a-LaAlO$_3$, reaction Al-O + H2O → Al-OH + H-O of one molecule with one Al-O bond, at one 1.76 Å bond picked for a low transition state and for a low product, with the attacked Al bonded to 4 O, and the leaving O to 2 Al and 1 La at angles of 95° and 121° to the bond by PBE0-D3(BJ) on r²SCAN+rVV10 geometries (remark: the same calculation in r2SCAN+rVV10 missed its lab check on reaction energies; a learned potential made the glass; other bonds change too; the search is unsure in glasses with a metal; the attacked bond doesn't fully break; the energy may include a settling of the glass) → E(product) − E(empty glass) − E(free molecule) -1.66 eV
α-Al$_2$O$_3$(0001) after hydroxylation, with 5.1 OH/nm² in terminal and 5.1 OH/nm² in bridging positions, C atom (bonded to H and 2 C; one of 3 alike) of intact adsorbed pyridine, coverage 0.73 per nm² by PBEsol ΔSCF on r²SCAN+rVV10 geometries (remark: a bond of the surface opens) → C 1s core ionization energy (relative to the vacuum level of the surface with no adsorbate, calibrated using one experimental peak) 291.38 eV
HF* → F* + H* step on Al-terminated RuAl(100) carrying a preadsorbed fluorine density of 14.9 per nm², 1.07 nm² cell by RPBE//rev-vdW-DF2 (remark: the surface itself rearranges; the layer rearranges into a higher form than its reference, and a lower one may exist) → E$_a$ from the adsorbed reactant 1.25 eV, reverse E$_a$ relative to isolated adsorbed products 1.55 eV, saddle-point energy with respect to the gaseous reactant 1.07 eV
α-cristobalite SiO$_2$ (101) with silanol number α$_{OH}$ = 4.9 nm⁻² (single silanols), Pd atom (in a molecule with no bond to the surface; bonded to 4 O) of intact adsorbed Pd(acac)2, coverage 0.61 per nm² by HSE06 ΔSCF on r²SCAN+rVV10 geometries (remark: not checked against measurements; less sure for a transition metal in a compound) → core-level Pd 3d5/2 binding-energy shift (relative to Pd bonded to 4 O in gaseous Pd(acac)2) 0.73 eV
transition state of the gas-phase oxidative addition Ir(EtCp)(CO) + CH3OH → IrH(CH3O)(EtCp)(CO), singlet path by ωB97X-D3(BJ) → magnitude of the imaginary vibrational frequency 1318 cm-1, sum of Hirshfeld charges on the atoms of the first reactant 0.06 e
bare Cu2O(111), C atom (bonded to 2 H, C and S) of intact adsorbed EtSH, coverage 0.81 per nm² by r²SCAN on r²SCAN+rVV10 geometries (remark: another termination may be more stable; the surface is metastable, as it has a lower form) → C Bader charge (ground state) -0.11 e
bare (100) face of diamond, reconstructed 2×1 with symmetric dimers, C atom (in CH3; bonded to 3 H, and to C of the surface) of reacted SiMe3Cl (split into C2H6ClSi (on C) and CH3 (on C)), coverage 0.99 per nm² by HSE06 ΔSCF on r²SCAN+rVV10 geometries (remark: its lab check passed, but had no case like this; other products may be lower) → C 1s core ionization energy (relative to the vacuum level of the surface with no adsorbate, calibrated using one experimental peak) 289.83 eV, ΔBE(C 1s) vs. the substrate peak -1.17 eV
baddeleyite-type HfO$_2$, Nb$_{Hf}$-Va$_{O}$ associate, in its lowest form at each charge by HSE06 (remark: not checked against measurements) → ΔE$_{form}$ at ε$_{vol}$ = -1.5% (hydrostatic), q = +1, E$_F$ at VBM -88 meV, ΔE$_{form}$ at ε$_{vol}$ = +1.5% (hydrostatic), q = +1, E$_F$ at VBM 62 meV, change in defect formation energy at -2% biaxial strain in the (001) plane for charge state +1, with the Fermi level at the VBM -313 meV, change in defect formation energy at +2% biaxial strain in the (001) plane for charge state +1, with the Fermi level at the VBM 136 meV, change in defect formation energy at -1% strain under uniaxial stress along [100], charge state +1, Fermi level at the VBM -58 meV, change in defect formation energy at +1% strain under uniaxial stress along [100], charge state +1, Fermi level at the VBM 51 meV
amorphous In-Ga-Zn oxide (In:Ga:Zn = 2:3:1), O atom (bonded to 1 In, 2 Ga and 1 Zn; 3.31 Å from the defect) at an O vacancy (charge +2; the missing O was bonded to 1 In, 1 Ga and 1 Zn; nearest metals Zn at 1.7 Å, Ga at 1.9 Å, In at 2.3 Å, Ga at 3.5 Å and Ga at 3.8 Å) by HSE06 on r²SCAN geometries (remark: such values missed their lab check; a learned potential made the glass) → ¹⁷O quadrupolar coupling constant C_Q 2.55 MHz
interstitial H near the interface of Al2O3 on Ge(001), 4.6 Å into the amorphous Al2O3 from interface 1, the upper (001) face of Ge against Al2O3, bonded to 1 O at charge +1, bonded to 2 Al at charge -1 by HSE06 (remark: one site in one model; one charge is only metastable; includes a wider rearrangement of the stack; this method missed its lab check) → defect level (+1/-1) above E$_V$ of germanium 2.00 eV, E$_{CBM}$(Ge) − ε(+1/-1) -1.34 eV, ε(+1/-1) − E$_{VBM}$, a-Al$_2$O$_3$ 4.27 eV, E$_c$ − E(+1/-1), amorphous Al$_2$O$_3$ 1.17 eV
the reaction CH3CH2OH* → CH3CH2O* + H* on Mo(110) precovered with 2.3 acac per nm², 1.75 nm² cell, acac: acetylacetonate by harmonic transition-state theory on rev-vdW-DF2 (remark: this method missed its lab check on clean surfaces' barriers; the layer has a lower arrangement that the search missed; the barrier may be too high, as the path starts above the reactants' lowest state; any barrier to entering the layer is left out) → log10 of the reactive sticking coefficient at 300 °C, neglecting site blocking by the layer -0.5
the aqueous cleavage of the Si-O bond of SiF2-O in the ring SiF2O(SiH2O) (a cluster model of strained SiO2) by H3PO4, 3 further explicit waters, etchant at 1 mol/L, associative path by LC-ωPBE-D3(BJ)/SMD//B3LYP-D4 (remark: this method missed its lab check) → ΔG$_{IM4}$ relative to the sum of the isolated reactants (adduct, T = 25 °C) -27.0 kJ/mol, Gibbs free energy at 25 °C of the fifth transition structure (breaking Si–O bond) referenced to the infinitely separated reactants -20.2 kJ/mol, Gibbs free energy of the product complex relative to the separated reactants at 25 °C -99.5 kJ/mol
Cl_O defect in amorphous InGaZnO$_4$ with a low mass density of 4.75 g cm⁻³, charge +1, as a chloride ion, with Cl bonded to Zn at 2.28 Å, In at 2.71 Å by r2SCAN (remark: a learned potential made the glass) → highest harmonic frequency from a partial Hessian of the defect atoms only 246 cm-1, Bader charge of that Cl -0.64 e
bixbyite Y$_2$O$_3$, Hf$_{Y}$-N$_{O}$ associate, charge 0, on the Y site with 6 O at 2.25 to 2.33 Å by r2SCAN (remark: such values missed their lab check) → initial-state shift in O 1s core-electron binding energy (ΔCEBE) from its perfect-crystal value, for a single atom 3.7 Å from the defect center -0.09 eV
NiSi(010) (Pnma, b < a and b < c) with 7.1 S atoms per nm² adsorbed on the clean surface, removal of one surface atom as Ni(g), 1.13 nm² cell by rev-vdW-DF2//r²SCAN+rVV10 (remark: not checked against measurements; a rebuilt layer, which a real surface needn't reach; an upper bound; the starting surface has a lower form) → energy cost of removal at the easiest site found, with any ligands abstracted from the surface 6.01 eV
a-Y$_2$Si$_2$O$_7$, reaction Si-O + HF → Si-F + H-O of one molecule with one Si-O bond, at one 1.64 Å bond picked for a low transition state, with the attacked Si bonded to 4 O, and the leaving O to 1 Si and 2 Y at angles of 106° and 147° to the bond by r²SCAN+rVV10 (remark: a learned potential made the glass; other bonds change too; the molecule splits at another bond first) → zero-point energy correction to the reaction energy (relative to the free gas and the empty glass) 0.11 eV